When a neutral Mo vacancy (next to 3 S and 3 Te) in Mo2STe3 in P3m1 (24-atom cell, from the pure elements) is calculated with DFT-PBE (remark: doubtful: it includes the strain energy of another functional's geometry), the formation energy is 3.66 eV.
When delta-NNb is calculated with AM05, the density of states within about 0.4 eV of the Fermi level is 0.460 states/eV per atom.
We ran WC on Bi incorporated on the Te sublattice in FeSTe in Pmn21, no. 31 (doped with 12.5% bismuth) (remark: doubtful: the moment doesn't fit the electron count, so bands are partly filled on this k-mesh) and found that its net spin moment of the cell is 0.600 μB and its largest spin moment on one atom is 0.115 μB.
We ran HSE06@PBE on a two-dimensional crystal of ordered WSe1.5Te0.5 in C2/m, no. 12 (1 layer thick) (remark: doubtful) and found that its ionization energy is 5.30 eV.